Compound & Space group & System & Theory & Remark & Result \\
\hline
the gas-phase oxidative addition Rh(CH2CHCH2)(CO)2 + SiH4 → RhH(CH2CHCH2)(SiH3)(CO)2 & - & - & transition-state theory with Eckart tunneling on PBE0-D3(BJ)//ωB97X-D3(BJ) & the same calculation in ωB97M-V missed its lab check on rates; a lower saddle may exist; part of the path wasn't followed, so the barrier may be higher; may be far slower at low pressure & log10 of the rate constant in cm³ molecule⁻¹ s⁻¹ (100 °C, high-pressure limit) -14.4; log10 of the rate constant in cm³ molecule⁻¹ s⁻¹ (200 °C, high-pressure limit) -14.2; log10 of the rate constant in cm³ molecule⁻¹ s⁻¹ (300 °C, high-pressure limit) -14.0; log10 of the rate constant in cm³ molecule⁻¹ s⁻¹ (400 °C, high-pressure limit) -13.9 \\
amorphous In-Zn oxide (In:Zn = 5:1) & - & O atom (bonded to 4 In; 3.95 Å from the defect) at an O vacancy holding one H (charge +1; as H on metal; the missing O was bonded to 3 In; nearest metals In at 1.9 Å, In at 2.0 Å, In at 2.1 Å, In at 3.6 Å and In at 3.7 Å) & r2SCAN meta-GGA & such values missed their lab check; a learned potential made the glass; the sign means little, as η is near 1 & quadrupole coupling C_Q of ¹⁷O -2.02 MHz; field-gradient asymmetry η 0.95 \\
surface reaction N$_{2}$H$_{4}$* → NH$_{2}$NH* + H* over Ru(0001) at a chd coverage of 1.3 per nm² & - & 1.59 nm² cell, chd: 1,3-cyclohexadiene & harmonic transition-state theory on RPBE//rev-vdW-DF2 & the search may have missed a lower arrangement of the layer & log10 of the forward rate constant in s⁻¹ (200 °C) 6.4; log10 of the forward rate constant in s⁻¹ (300 °C) 7.6; log10 of the forward rate constant in s⁻¹ (400 °C) 8.5; log10 of the backward rate constant in s⁻¹ (300 °C, per site at unit coverages) 0.8 \\
gas-phase silylation Ir(hfac)(CO)2 + Si2H6 → Ir(SiH3)(CO)2 + SiH3OC(CF3)(CHC(CF3)(O)) & - & hfac: hexafluoroacetylacetonate & r2SCAN-D4//ωB97X-D3(BJ) & not checked against measurements & transition-state enthalpy at 298 K (relative to the separated reactants, singlet path, step 2 of 2) 60.2 kJ/mol \\
tetragonal TiAl$_3$ & I4/mmm, tetragonal & potassium dopant on a titanium site & r2SCAN meta-GGA & - & Bader charge of K 0.45 e; magnetic moment of K 0 μB; relaxation volume 20.3 Å³; shortest K-Al distance 2.82 Å \\
CoSi & P2$_{1}$3, cubic & P$_{i}$ center, preferred site: substitutional P_Si with a Si_Co antisite and an off-lattice Co, nearest neighbours of P: 6 Co, 2 Si, P supplied by PH$_{3}$, H$_{2}$ as by-product & PBEsol on rescaled r2SCAN geometries & not checked against measurements & solution energy (without zero-point energy) 5.44 eV; solution energy (with zero-point energy from r2SCAN) 5.27 eV \\
GaAs & F-43m, cubic & V_Ga at the As core of the perfect 60° dislocation, Burgers vector 1/2⟨110⟩, line along ⟨110⟩, glide plane (111), core structure: glide set, with a 5/7 ring and a single period, one defect per 16.0 Å of line & HSE06 on r2SCAN geometries & not checked against measurements; includes the potential of a charged line, which depends on the cell & transition level above the bulk valence band (+1/-1, at the core) 0.73 eV \\
monoclinic ZrO2 & P21/c & Si on Zr's site, neutral, Si relaxed off the site, 1e20 defects/cm³, axes a < b < c & HSE06 (partly with r2SCAN force constants) + T-matrix and Boltzmann transport & the same calculation in r2SCAN missed its lab check; the host's anharmonic force constants fit less well than usual & lattice thermal conductivity at 300 K (along a) 8.56 W/(m K); lattice thermal conductivity at 300 K (along b) 9.20 W/(m K); lattice thermal conductivity at 300 K (perpendicular to a and b) 7.59 W/(m K) \\
bare MgO(100) surface & - & ligand transfer O* + POCl3 → O-POCl2* + Cl*, which hands Cl to a top Mg atom (originally bonded to 5 O), 1.41 nm² slab cell & r2SCAN+rVV10 & a surface atom is also pulled from its site & zero-point correction to the adsorption energy before reaction 0.02 eV \\
Ru$_{2}$Al$_{3}$ & I4/mmm, tetragonal & Os$_{2}$Al$_{3}$-type, uniaxial tension along [110], other stress components relaxed & r2SCAN meta-GGA & past the first instability in r2SCAN & true tensile stress (at 10% tensile strain) 24.3 GPa; true tensile stress (at 12.5% tensile strain) 27.7 GPa; true tensile stress (at 15% tensile strain) 30.3 GPa; true tensile stress (at 17.5% tensile strain) 32.2 GPa; true tensile stress (at 20% tensile strain) 33.4 GPa; true tensile stress (at 22.5% tensile strain) 34.2 GPa \\
Ge–O bond cleavage in Ge(OGeH$_{3}$)$_{2}$(OH)-OGeH$_{3}$ (a cluster model of GeO$_{2}$) by F⁻ in aqueous solution & - & associative pathway, 3 additional explicit waters, etchant concentration 1 mol/L & B3LYP-D4/C-PCM & this method missed its lab check & Gibbs energy rise at 25 °C (between the two points that set ωB97M-V's barrier) 76.4 kJ/mol \\
Al(CH$_{3}$)ClI adsorbed on θ-CuAl$_{2}$(101) (Al/Cu-terminated) & - & - & optB88-vdW//rev-vdW-DF2 & the same calculation in rev-vdW-DF2 missed its lab check on binding energies & harmonic free energy of adsorption at 10 Pa (200 °C) -0.25 eV; harmonic free energy of adsorption at 10 Pa (300 °C) 0.02 eV; harmonic free energy of adsorption at 10 Pa (400 °C) 0.28 eV \\
α-Ga$_{2}$O$_{3}$ & R-3c, rhombohedral & Cr$_{Ga}$ center, defect conc. 1E20/cm³, zero charge, 3 unpaired e⁻, directional avg. & r2SCAN + T-matrix and Boltzmann transport & this method missed its lab check; leaves out scattering by the defect's spin or reorientation & reduction of the lattice thermal conductivity at 300 K 2.0 %; added thermal resistivity at 300 K 1.2 m K/kW \\
rutile GeO$_{2}$ & - & N$_{O}$–N$_{O}$ pair, q = 0, S = 1, near-C2h point group & PBEsol on HSE06 geometries & - & net spin on all the Ge atoms -0.04 electrons; net spin on all the N atoms 1.57 electrons; net spin on all the O atoms 0.46 electrons \\
MgZnSe$_{2}$ & P-4m2, tetragonal & P$_{Se}$ center, ordered phase of the alloy & r2SCAN+rVV10 with HSE06 band edges & a charge may not be stable; a further charge may be stable; this method missed its lab check & highest stable charge 2 e \\
gas-phase dissociative electron attachment e⁻ + AsCl2(hmds) → AsCl(hmds) + Cl⁻ & - & hmds: bis(trimethylsilyl)amido & B2GP-PLYP-D3(BJ)//ωB97X-D3(BJ) & not checked against measurements & thermochemical threshold energy at 0 K -0.32 eV \\
pristine molybdenum (110) substrate & - & Cl atom (bonded to 3 Mo of the surface) of reacted WOCl4 (split into Cl3OW (on Mo) and Cl (on Mo)), θ = 0.89 nm⁻² & r2SCAN+rVV10 & other products may be lower & shortest bond length Cl-Mo (to the surface) 2.51 Å; longest bond length Cl-Mo (to the surface) 2.57 Å; height above the adsorbate-free surface's top heavy atom 1.9 Å \\
amorphous multicomponent oxide with In, Ga and Zn cations in a mole ratio of 1:3:2 & - & O atom (bonded to 2 Ga and 1 Zn at 1.83 to 2.03 Å), pristine, quenched model 6 & r2SCAN with semicore states & such values missed their lab check; a learned potential made the glass & quadrupole coupling C_Q of ¹⁷O 5.42 MHz \\
(Ca, W):ZrO$_{2}$, antipolar orthorhombic Pbca, Ca/(all cations) = 6.25%, W/(all cations) = 6.25% & - & fully relaxed, single Zr$_{28}$Ca$_{2}$W$_{2}$O$_{64}$ SQS & r2SCAN+rVV10 & - & effective coordination number of Ca 6.8; mean bond length of Ca 2.306 Å; effective coordination number of Zr 6.7; mean bond length of Zr 2.145 Å; effective coordination number of W 6.6; mean bond length of W 1.982 Å \\
an O vacancy with added 2 H near the interface of amorphous ZrO2 on amorphous Al2O3 & - & 0.1 Å into the amorphous Al2O3 from interface 1 & HISS & one site in one model; the passivant doesn't stay bonded at the defect; the defect moves or rebonds away from this site; its depth differs with its charge; the same calculation in HSE06 missed its lab check & transition level above valence band of amorphous ZrO2 (+4/0) 4.03 eV \\
transition state of the gas-phase ligand exchange MoH2(EtCp)2 + SiH2Cl2 → MoH(EtCp)2Cl + SiH3Cl & - & on the singlet potential energy surface & ωB97X-D3(BJ) & - & magnitude of the imaginary frequency 234 cm-1; total Hirshfeld charge on the first reactant's atoms 0.53 e \\
gaseous CuF(vtms) & - & name: fluoro(vinyltrimethylsilane)copper & binary-encounter-Bethe (BEB) theory on G0W0 levels//ωB97X-D3(BJ) & not checked against measurements & total electron-impact ionization cross section at 10 eV 0.0359 Å²; total electron-impact ionization cross section at 12 eV 0.465 Å²; total electron-impact ionization cross section at 15 eV 2.12 Å²; total electron-impact ionization cross section at 20 eV 6.50 Å²; total electron-impact ionization cross section at 30 eV 13.2 Å²; total electron-impact ionization cross section at 50 eV 19.3 Å² \\
monoclinic HfO$_{2}$ & P2$_{1}$/c, monoclinic & Nb$_{Hf}$–F$_{i}$ pair, charge -1, spin 1/2, about C1 symmetry, nucleus: O with 2 Hf at 2.04 to 2.05 Å and 1 Nb at 2.09 Å, 2.09 Å from the atom with the most spin & DD-PBE0 on HSE06 geometries & - & isotropic ¹⁷O hyperfine coupling a 1.16 MHz; axial ¹⁷O hyperfine coupling b (A∥ = a + 2b) -3.85 MHz; net spin on the atom (in its Voronoi cell) 0.031 electrons \\
amorphous In-Zn oxide (In:Zn = 1:1) & - & O atom (bonded to 2 In and 2 Zn; 3.93 Å from the defect) at interstitial H (charge +1; as a hydroxyl; nearest metals Zn at 2.2 Å, In at 2.6 Å, In at 2.7 Å, In at 2.7 Å and In at 2.9 Å) & HSE06 on r2SCAN geometries & such values missed their lab check; a learned potential made the glass & quadrupole coupling C_Q of ¹⁷O 1.97 MHz \\
product complex of the vapor-phase ligand redistribution RhCl3 + BBr3 → RhBrCl2 + BBr2Cl & - & singlet & r2SCAN-D4//ωB97X-D3(BJ) & not checked against measurements; a ground state's spin is unsure & enthalpy at 298 K relative to the separated reactants -111.9 kJ/mol \\
bare hexagonal La$_{2}$O$_{3}$(0001) surface & - & O atom (in OH; bonded to H, and to 2 La of the surface; accepting an H bond from O) of reacted H2O2 (split into 2 × OH (on La)), θ = 0.83 nm⁻² & r2SCAN ΔSCF on r2SCAN+rVV10 geometries & its lab check passed, but had no case like this; other products may be lower; a little less sure, as it converged slowly & core-level O 1s binding energy (from the vacuum level of the adsorbate-free surface, calibrated to one measured line) 535.15 eV \\
NiAl(110)-supported Ta_4 cluster (bare support) & - & lowest-energy 3D or upright configuration & r2SCAN+rVV10 & - & shortest Ta-Ta distance within the cluster 2.58 Å; shortest distance to a surface Ni atom 2.44 Å; net Bader charge on the cluster 0.54 e; net Hirshfeld spin moment on the cluster 1.1 μB; adhesion energy against the free cluster frozen in this shape (positive if bound) 9.85 eV \\
alpha-Al$_{2}$O$_{3}$ & - & Cl$_{O}$–Zr$_{Al}$ pair, charge +1, spin 1/2, about C1 symmetry, nucleus: Zr with 5 O at 2.01 to 2.27 Å and 1 Cl at 2.39 Å, part of the defect and with the most spin & r2SCAN on HSE06 geometries & hardly checked against measurements for such a metal; the orbital term is left out, and may be large; the isotropic part lacks core polarization; in a test radical the isotropic part was over 25% off the all-electron value & axial ⁹¹Zr hyperfine coupling b (A∥ = a + 2b) 22.2 MHz \\
the reactant complex of the gas-phase oxidative addition W(CO)5 + H2S → WH(SH)(CO)5 & - & singlet & ωB97M-V//ωB97X-D3(BJ) & not checked against measurements & enthalpy at 298 K relative to the separated reactants -108.4 kJ/mol \\
surface reaction MoBr$_{4}$* + Si* ⟶ MoBr$_{3}$* + SiBr* over Si-terminated Mo$_{3}$Si(110) with 17.7 nm⁻² of preadsorbed Si & - & slab cell with a surface area of 1.35 nm² & r2SCAN+rVV10//rev-vdW-DF2 & the same calculation in rev-vdW-DF2 missed its lab check on clean surfaces' barriers; the surface itself rearranges; the barrier may be too high, as the path starts above the reactants' lowest state; the search may have missed a lower arrangement of the layer; a lower path, on which other bonds change too, may exist; the barrier may be too low, as DFT didn't follow the whole path; DFT didn't follow the whole path & activation barrier from the separately adsorbed reactants 1.03 eV \\
oxygen-vacancy–nitrogen complex near the interface of o-HfO$_{2}$(100) grown on a-SiO$_{2}$ & - & 0.3 Å from interface 1, on the orthorhombic HfO$_{2}$ side & HSE06 hybrid DFT & one site in one model; a metastable level; includes a wider rearrangement of the stack; this method missed its lab check & transition level above valence band of orthorhombic HfO2 (+2/+1) 2.20 eV; transition level above valence band of orthorhombic HfO2 (+1/0) 2.03 eV \\
HO$_{2}$⁻-mediated scission of Ti-N in TiF$_{3}$-NHTi(OH)$_{3}$ (oxidised-surface cluster model of Ti nitride) in water, without breaking the O-O bond of HO$_{2}$⁻ & - & microsolvated by 3 extra waters, 1 mol/L etchant, metal binds the entering ligand first & ωB97M-V/SMD//B3LYP-D4 & this method missed its lab check; the metal has fewer neighbors than in many solids, so may react far more easily than its film; the metal may hold too few waters; ωB97M-V's barriers on metals are below measured ones; forms with a further bridge, which can be much lower, were left out & Gibbs energy barrier at 25 °C (largest rise from the reactants or any minimum reached first) 33.8 kJ/mol; log10 of the Eyring rate per bond in s⁻¹ (25 °C, 1 mol/L of etchant) 6.9 \\